{"formula": "amorphous SiO2 with 4.1 OH/nm²", "case": "tris(dimethylamino)(methyl)silane adsorbed, 1.45 nm² cell, gas at 10 Pa", "xc": "transition-state theory on HSE06-D3(BJ)//r²SCAN+rVV10", "remark": "not checked against measurements; one patch of a glass that a learned potential made; the slab has a lower form", "log10 of the equilibrium fractional coverage by the intact molecule at 250 °C, ignoring reactions": -4.8}
{"formula": "bare TiN(100)", "case": "p-toluidine adsorbed, 1.16 nm² cell, gas at 10 Pa", "xc": "transition-state theory on r²SCAN+rVV10", "remark": "not checked against measurements", "log10 of the equilibrium fractional coverage by the intact molecule at 250 °C, ignoring reactions": -0.5}
{"formula": "bare Mo(110) slab", "case": "bis(ethylcyclopentadienyl)ruthenium adsorbed, 1.12 nm² cell, gas at 10 Pa", "xc": "transition-state theory on optB88-vdW//r²SCAN+rVV10", "remark": "not checked against measurements; the adsorbed molecule has a nearly broken bond", "log10 of the equilibrium fractional coverage by the intact molecule at 250 °C, ignoring reactions": 0.0}
{"formula": "bare Ru(0001)", "case": "tetrakis(tert-butoxo)hafnium adsorbed on a full inhibitor layer of acetylacetone (enol) (bound by Hacac → C5H7O2* + ½ H2; 2.5 per nm²), 1.57 nm² cell, gas at 10 Pa", "xc": "transition-state theory on optB88-vdW//r²SCAN+rVV10", "remark": "not checked against measurements; with estimated vibrations", "log10 of the equilibrium fractional coverage by the intact molecule at 250 °C, ignoring reactions": -3.6}
{"formula": "bare Cu(111) slab", "case": "tetrakis(tert-butoxo)hafnium adsorbed on a full inhibitor layer of 3-hexyne (bound by hexyne → C6H9* + ½ H2; 2.7 per nm²), less one molecule per cell,, 1.48 nm² cell, gas at 10 Pa", "xc": "transition-state theory on r²SCAN+rVV10", "remark": "not checked against measurements; with estimated vibrations", "log10 of the equilibrium fractional coverage by the intact molecule at 250 °C, ignoring reactions": -7.8}
{"formula": "amorphous Al2O3 with 7.2 OH/nm²", "case": "MoCl5 adsorbed on a full inhibitor layer of pivalic acid (bound by tBuCOOH + OH* → C5H9O2* + H2O; 3.6 per nm²), 1.11 nm² cell, gas at 10 Pa", "xc": "transition-state theory on optB88-vdW//r²SCAN+rVV10", "remark": "not checked against measurements; one patch of a glass that a learned potential made; the slab has a lower form; with estimated vibrations", "log10 of the equilibrium fractional coverage by the intact molecule at 400 °C, ignoring reactions": -9.3}
{"formula": "H-terminated Si(100)-(2×1), one H per surface dimer atom", "case": "3-hexyne adsorbed, 1.18 nm² cell, gas at 10 Pa", "xc": "transition-state theory on r²SCAN+rVV10", "remark": "not checked against measurements", "log10 of the equilibrium fractional coverage by the intact molecule at 250 °C, ignoring reactions": -9.4}
{"formula": "hydroxylated monoclinic ZrO2(-111) with 4.5 bridging OH nm⁻²", "case": "(ethylcyclopentadienyl)(pyrrolyl)ruthenium adsorbed, 1.33 nm² cell, gas at 10 Pa", "xc": "transition-state theory on ωB97M-V//r²SCAN+rVV10", "remark": "not checked against measurements", "log10 of the equilibrium fractional coverage by the intact molecule at 250 °C, ignoring reactions": 0.0}
{"formula": "amorphous InGaZnO4 with 6.9 OH/nm²", "case": "MoO2Cl2 adsorbed on a full inhibitor layer of butanethiol (bound by BuSH + OH* → C4H9S* + H2O; 5.2 per nm²), less one molecule per cell,, 1.16 nm² cell, gas at 10 Pa", "xc": "transition-state theory on r²SCAN+rVV10", "remark": "not checked against measurements; one patch of a glass that a learned potential made; the slab has a lower form; with estimated vibrations", "log10 of the equilibrium fractional coverage by the intact molecule at 400 °C, ignoring reactions": -8.6}
{"formula": "amorphous HfO2 with 6.7 OH/nm²", "case": "H2O adsorbed on a full inhibitor layer of (diethylamino)trimethylsilane (bound by SiMe3(NEt2) + H* → SiC3H9* + C4H11N; 2.5 per nm²), 1.19 nm² cell, gas at 10 Pa", "xc": "transition-state theory on ωB97M-V//r²SCAN+rVV10", "remark": "r2SCAN+rVV10 missed its lab check on layers' densities and losses; one patch of a glass that a learned potential made", "log10 of the equilibrium fractional coverage by the intact molecule at 250 °C, ignoring reactions": -4.9}
{"formula": "bare W(110) slab", "case": "bis(cyclopentadienyl)dimethylhafnium adsorbed on a full inhibitor layer of butylphosphonic acid (bound by BuPO3H2 → PC4H10O3* + ½ H2; 5.4 per nm²), 1.48 nm² cell, gas at 10 Pa", "xc": "transition-state theory on optB88-vdW//r²SCAN+rVV10", "remark": "not checked against measurements; with estimated vibrations", "log10 of the equilibrium fractional coverage by the intact molecule at 250 °C, ignoring reactions": -7.3}
{"formula": "pristine C54-TiSi2(001)", "case": "HfCl4 adsorbed on a full inhibitor layer of (dimethylamino)trimethylsilane (bound by SiMe3(NMe2) → SiC3H9* + C2H6N*; 1.3 per nm²), 1.57 nm² cell, gas at 10 Pa", "xc": "transition-state theory on r²SCAN+rVV10", "remark": "not checked against measurements; it binds more strongly between the inhibitors; the slab has a lower form; with estimated vibrations", "log10 of the equilibrium fractional coverage by the intact molecule at 250 °C, ignoring reactions": -8.3}
{"formula": "amorphous Si3N4 with 4.3×10¹⁴ cm⁻² NH2 and 4.3×10¹⁴ cm⁻² NH", "case": "MoCl5 adsorbed on a full inhibitor layer of benzoic acid (bound by PhCOOH + NH2* → C7H5O2* + NH3; 4.3 per nm²), 1.16 nm² cell, gas at 10 Pa", "xc": "transition-state theory on rev-vdW-DF2//r²SCAN+rVV10", "remark": "not checked against measurements; one patch of a glass that a learned potential made; the slab has a lower form; with estimated vibrations", "log10 of the equilibrium fractional coverage by the intact molecule at 400 °C, ignoring reactions": -9.1}
{"formula": "amorphous MoO3 slab with a surface OH density of 4.1 per nm², modeling the native oxide on molybdenum", "case": "MoO2Cl2 adsorbed, 1.46 nm² cell, gas at 10 Pa", "xc": "transition-state theory on optB88-vdW//r²SCAN+rVV10", "remark": "not checked against measurements; one patch of a glass that a learned potential made", "log10 of the equilibrium fractional coverage by the intact molecule at 250 °C, ignoring reactions": -5.3}
{"formula": "native oxide of tungsten, modeled as amorphous WO3 with 4.1 OH per nm²", "case": "H2O adsorbed on a full inhibitor layer of acetic acid (bound by AcOH + OH* → C2H3O2* + H2O; 3.4 per nm²), 1.46 nm² cell, gas at 10 Pa", "xc": "transition-state theory on optB88-vdW//r²SCAN+rVV10", "remark": "r2SCAN+rVV10 missed its lab check on layers' densities and losses; one patch of a glass that a learned potential made", "log10 of the equilibrium fractional coverage by the intact molecule at 250 °C, ignoring reactions": -4.7}
{"formula": "amorphous Ta2O5 with 4.7 OH per nm²", "case": "ethanol adsorbed, 1.27 nm² cell, gas at 10 Pa", "xc": "transition-state theory on optB88-vdW//r²SCAN+rVV10", "remark": "not checked against measurements; one patch of a glass that a learned potential made; the slab has a lower form", "log10 of the equilibrium fractional coverage by the intact molecule at 250 °C, ignoring reactions": -1.9}
{"formula": "bare Co(0001) slab", "case": "butylphosphonic acid adsorbed, 1.47 nm² cell, gas at 10 Pa", "xc": "transition-state theory on r²SCAN+rVV10", "log10 of the equilibrium fractional coverage by the intact molecule at 250 °C, ignoring reactions": 0.0}
{"formula": "AlN(0001) surface terminated by NH2 on three quarters of the top Al and by NH3 on the remaining quarter", "case": "(1-ethyl-1,4-cyclohexadiene)(ethylbenzene)ruthenium adsorbed, 1.00 nm² cell, gas at 10 Pa", "xc": "transition-state theory on optB88-vdW//r²SCAN+rVV10", "remark": "not checked against measurements; crowded by its periodic images; the polar slab has an unscreened field", "log10 of the equilibrium fractional coverage by the intact molecule at 250 °C, ignoring reactions": -3.8}